oxygen vacancy near the interface between amorphous Al2O3 and SnO(001), layer: amorphous Al2O3, distance from interface 2: 6.1 Å, bonded atoms: 3 Al; HSE06+D3(BJ) (remark: one site in one model; one charge is only metastable; a lower structure may be missing; this method missed its lab check; includes rebonding); mass-weighted displacement ΔQ between the charge states (+2/+1) 8.1 amu^½ Å
2H-AlN, magnesium-magnesium pair (MgAl–MgAl), charge 0, spin 1, about Cs symmetry, nucleus: Al with 4 N at 1.87 to 1.91 Å, 4.43 Å from the atom with the most spin, mean of 2 alike; r²SCAN on HSE06 geometries (remark: the isotropic part lacks core polarization); isotropic ²⁷Al hyperfine coupling a -11.1 MHz; axial ²⁷Al hyperfine coupling b (A∥ = a + 2b) 0.42 MHz
β-Si3N4 (P63/m), Ge on Si's site next to Ge on Si's site, charge -1, spin 1/2, about C1 symmetry, nucleus: Ge with 4 N at 1.87 to 1.93 Å, part of the defect and with the most spin; hybrid DFT (HSE06) (remark: this charge is never the stable one); net spin on the atom (in its Voronoi cell) 0.349 electrons; net s spin on the atom (in its PAW sphere) 0.152 electrons; net p spin on the atom (in its PAW sphere) 0.081 electrons; net d spin on the atom (in its PAW sphere) 0.020 electrons
m-HfO2, magnesium-tin pair (MgHf–SnHf), minimum-energy configuration at every charge state; DFT (r2SCAN) (remark: the pair may not be bound; its two charges lie on unlike sites or axes; not checked against measurements); transition level above valence band (-2/-4) 4.09 eV; pressure coefficient of the transition level's height above the valence band (-2/-4) 53 meV/GPa; pressure coefficient of the transition level's depth below the conduction band (-2/-4) -48 meV/GPa
the reaction TaBr5* → TaBr4* + Br* on Al-terminated Al3Ta(110) precovered with 17.2 H per nm², 1.4 nm² cell; harmonic transition-state theory on r²SCAN+rVV10//rev-vdW-DF2 (remark: the same calculation in rev-vdW-DF2 missed its lab check on clean surfaces' barriers; the saddle has no imaginary mode on a rigid slab; the surface itself rearranges; the layer rearranges into a higher form than its reference, and a lower one may exist; the search may have missed a lower arrangement of the layer; may include a further rebuilding of the surface; any barrier to entering the layer is left out; the saddle is mainly another motion than the bond's breaking; may be too fast, as any rise to the separated fragments isn't counted); log10 of the reaction probability per collision from the gas (300 °C, if the layer doesn't block it) 0.0
amorphous gallium-zinc oxide (1:5 Ga:Zn), O atom (of a hydroxyl; neighbours Ga at 1.90 Å (which has 4 O), Zn at 2.19 Å (4 O), Zn at 2.41 Å (4 O); H at 0.991 Å; 0.99 Å from the defect) at interstitial H (charge +1; as a hydroxyl; nearest metals Zn at 2.4 Å, Ga at 2.5 Å, Zn at 2.6 Å, Zn at 2.6 Å and Zn at 2.8 Å), 1 eV smearing, energy calibration from the experimental ZnO peak position; r²SCAN with half a core hole (remark: not checked against measurements; a learned potential made the glass; includes a lasting rearrangement of the glass); peak cross-section of the O K-edge absorption (1st of 3 peaks) 1.17 Mb; peak cross-section of the O K-edge absorption (2nd of 3 peaks) 1.13 Mb; peak cross-section of the O K-edge absorption (3rd of 3 peaks) 0.53 Mb
Si(111) terminated with one Cl per outermost Si atom, etch step (*Si)3SiCl + Br(g) → (*Si)2SiBrCl + *Si• (Br• breaking the Si-Si back bond), cell area 1.15 nm²; r²SCAN+rVV10 (remark: without the halogen atom's spin-orbit coupling); zero-point correction to the transition-state energy (relative to the separated reactants) -0.01 eV; zero-point correction to the adsorption energy before reaction 0 eV; zero-point correction to the reaction energy (from the separated reactants to the product) 0.01 eV
3C-SiC (F-43m), Al on Si's site next to C on Si's site, 3C polytype, charge -1, Cs symmetry; HSE06 at r²SCAN's lattice; mean distance from C to 4 C neighbours (for the defect's C) 1.665 Å
wurtzite GaN (P6_3mc), lithium-manganese pair (LiGa–MnGa), charge +1, spin 1/2, about Cs symmetry, nucleus: Ga with 4 N at 1.92 to 2.03 Å, 3.2 Å from the atom with the most spin, mean of 2 alike; DD-PBE0 on HSE06 geometries (remark: the ground state is unsure; may not be the lowest state of this charge; may be spin-contaminated; the isotropic part lacks core polarization); isotropic ⁶⁹Ga hyperfine coupling a 50.7 MHz; axial ⁶⁹Ga hyperfine coupling b (A∥ = a + 2b) 4.12 MHz
polar orthorhombic (Pca21) HfO2 with Sr on 3.12% of the cation sites and Nb on 6.25% of the cation sites, unstressed, one Hf29Nb2SrO64 SQS, uniform polarization inversion, polar → tetragonal → reversed polar; DFT (PBEsol) (remark: not checked against measurements); switching barrier 62.6 meV per formula unit; energy of the reversed state relative to the start, with the dopants left in place -5.7 meV per formula unit; spontaneous polarization (half the charge switched along c) 54.3 μC/cm²
orthorhombic Pca2₁ ZrO2, film constrained in plane to the (011) net of the polar phase, biaxially strained by -3%, in its own energetically favored orientation; HSE06 on r²SCAN+rVV10 geometries (remark: not checked against measurements); highest filled level relative to the polar Pca21 film's (aligned at the anions) 0.00 eV; lowest empty level relative to the polar Pca21 film's (aligned at the anions) 0.00 eV
gaseous GeHBr2, name: dibromogermyl radical; G0W0@ωB97X-D3(BJ)//ωB97X-D3(BJ) (remark: not checked against measurements); binding energy of occupied level 7 (counted from the highest, with levels of like energy grouped) 13.0 eV; binding energy of occupied level 8 (counted from the highest, with levels of like energy grouped) 13.0 eV; binding energy of occupied level 9 (counted from the highest, with levels of like energy grouped) 13.5 eV; binding energy of occupied level 10 (counted from the highest, with levels of like energy grouped) 17.5 eV; binding energy of occupied level 11 (counted from the highest, with levels of like energy grouped) 18.1 eV; binding energy of occupied level 12 (counted from the highest, with levels of like energy grouped) 24.2 eV
N on O's site in amorphous In-Zn oxide (In:Zn = 1:1), mean over sites; hybrid DFT (HSE06) (remark: a learned potential made the glass; not checked against measurements, and a related check on crystals missed; the sites that gave a value needn't be typical); reaction energy of filling the O vacancy (negative if favourable) (from ½N2, charge 0 when empty and -1 when filled, Fermi level at the conduction band minimum) 1.06 eV
the aqueous cleavage of the Si-Ge bond of Si(GeH3)3-GeH3 (a cluster model of SiGe) by water (helped by H3PO4), 3 further explicit waters, etchant at 1 mol/L, direct path with no adduct; LC-ωPBE-D3(BJ)/SMD//B3LYP-D4 (remark: this method missed its lab check; rough, as its top isn't a saddle; ωB97M-V's barriers for Ge and SiGe are far above those from measured etch rates); Gibbs energy barrier at 25 °C (largest rise from the reactants or any minimum reached first) 154.7 kJ/mol; log10 of the Eyring rate per bond in s⁻¹ (25 °C, 1 mol/L of etchant) -14.3
initially bare α-quartz SiO2(0001), closed by siloxane bridges, after replacing 4.9 O per nm² by S, cell area 1.44 nm²; r²SCAN+rVV10 (remark: from a provisional projection); mean ICOHP of the intact back bonds to O before the modification (surface Si bonded to 1 S of the added atoms) -9.10 eV; mean ICOHP of the intact back bonds to O after the modification (surface Si bonded to 1 S of the added atoms) -8.80 eV
gas-phase reaction NbF4I + HI → NbF3I2 + HF; ωB97X-D3(BJ); Nb-F distance (reacting bond in the first reactant) 1.84 Å; Nb-F Mayer bond order (reacting bond in the first reactant) 0.97; Hirshfeld charge on the Nb in the first reactant 0.98 e; H-I distance (reacting bond in the second reactant) 1.61 Å; H-I Mayer bond order (reacting bond in the second reactant) 0.99
clean Ge(111)-(2×2) adatom reconstruction, reaction H2S(g) → SH* + H* (dissociative adsorption; SH goes to the Ge adatom and H to the Ge rest atom) at an adatom and the nearest rest atom (bare Ge and bare Ge), surface supercell of 1.66 nm²; r²SCAN+rVV10; zero-point correction to the activation barrier (from the adsorbed state) -0.06 eV; zero-point correction to the transition-state energy (relative to the separated reactants) -0.03 eV; zero-point correction to the adsorption energy before reaction 0.03 eV; zero-point correction to the reaction energy (from the separated reactants to the product) 0.05 eV
the transition state of the gas-phase ligand exchange Ti(CH3)2Cp2 + AlCl3 → Ti(CH3)2CpCl + AlCpCl2, singlet path, step 1 of 2; ωB97X-D3(BJ); magnitude of the imaginary frequency 46 cm-1; H-Al distance (additional bond between the two reactants) 2.19 Å; H-Al Mayer bond order (additional bond between the two reactants) 0.12; total Hirshfeld charge on the first reactant's atoms 0.34 e
amorphous oxide with a metal composition of In:Ga:Zn = 1:4:1, O atom (bonded to 2 In, 1 Ga and 1 Zn; 2.81 Å from the defect) at interstitial H (charge +1; as a hydroxyl; nearest metals Ga at 2.4 Å, Zn at 2.5 Å, In at 2.6 Å, In at 2.8 Å and Zn at 3.4 Å); DFT (r2SCAN) (remark: such values missed their lab check; a learned potential made the glass); quadrupole coupling C_Q of ¹⁷O 3.82 MHz; field-gradient asymmetry η 0.49
an O vacancy holding one H in amorphous In-Ga-Mg oxide (In:Ga:Mg = 1:1:1), mean over sites, Fermi level at the conduction band minimum, against ½O2 and ½H2; DFT (r2SCAN) (remark: a learned potential made the glass; not checked against measurements); formation energy (charge +1) 3.63 eV
interstitially incorporated Ge close to where the HfO2/SiO2 stack meets a strained Si0.75Ge0.25(001) layer pseudomorphic to Si, 0.9 Å into the Si0.75Ge0.25 from interface 4, the lower (001) face of Si0.75Ge0.25 against SiO2, bonded to 3 O at charge +2, bonded to 2 Si at charge -1; hybrid DFT (HSE06) (remark: one site in one model; one charge is only metastable; this method missed its lab check); transition level above valence band of Si0.75Ge0.25 (+1/0) -0.19 eV; transition level below conduction band of Si0.75Ge0.25 (+1/0) 1.10 eV; transition level above valence band of amorphous HfO2 (+1/0) 3.31 eV; transition level below conduction band of amorphous HfO2 (+1/0) 2.24 eV; transition level above valence band of amorphous SiO2 (+1/0) 3.88 eV; transition level below conduction band of amorphous SiO2 (+1/0) 3.59 eV
boron-doped diamond (Fd-3m, 3.12% of C sites substituted, 5.5×10²¹ cm⁻³), periodic dopants in charge state q = 0, undoped lattice parameters from r2SCAN, w/o SOC; HSE06 on r²SCAN geometries (remark: this method missed its lab check); optical effective mass (undoped host with as many holes in rigid bands) 0.547 m_e; unscreened plasma energy (undoped host with as many holes in rigid bands) 3.74 eV
ordered Hf0.5Zr0.5O2 (Pc), carbon-yttrium pair (CO–YZr), ferroelectric orthorhombic phase with alternating (001) planes of Hf and Zr, q = +2, S = 1/2, at the O site neighboring 2 Hf and 2 Zr at 2.19 Å on average, near-C1 symmetry; hybrid DFT (HSE06); net spin on all the C atoms 0.56 electrons; net spin on all the Hf atoms 0.09 electrons; net spin on all the O atoms 0.26 electrons; net spin on all the Y atoms 0.00 electrons; net spin on all the Zr atoms 0.08 electrons
wurtzite BeO (P63mc), Gd on Be's site; DD-RSH-CAM (remark: the host's gap may be too wide; the carriers may be the host's own; this method missed its lab check; 4f levels left out); transition level above valence band (+1/0) 9.05 eV; transition level below conduction band (+1/0) 2.62 eV